DFT results

DFT (PBE) predicts that L12 TiPt3 [Pm-3m] has a lowest optical phonon at the zone centre (negative if imaginary) of 96.84 cm⁻¹.

rev-vdW-DF2 predicts that tetragonal ordered Ta0.5Nb0.5Si2 [P4/mmm] has a lowest optical phonon at the zone centre (negative if imaginary) of 151.5 cm⁻¹.